According to r2SCAN+rVV10, tricarbonyl(trimethylenemethane)ruthenium adsorbed on a full inhibitor layer of bis(dimethylamino)dimethylsilane (bound by SiMe2(NMe2)2 + H* → SiC4H12N* + C2H7N; 0.7 per nm²) on methylated amorphous SiO2 with 2.8 Si-CH3/nm² and 1.4 OH/nm² (model of SiOCH) (1.45 nm² cell) (remark: not checked against measurements; one patch of a glass that a learned potential made; the slab may have a lower form) has a molecular adsorption energy (negative if bound) of -0.59 eV.